DFT results

Sc$_2$Ge$_2$S$_5$, point defect N$_\text{S}$ (next to 6 Ge) in a sheet, with 20% nitrogen by GGA-PBE (remark: doubtful) => net spin moment of the cell 0.249 μB, largest spin moment on one atom 0.056 μB
Sb$_2$Te$_3$ (Pnma), free-standing 2D crystal, layer count 2 by DFT-LDA => ionization potential 4.85 eV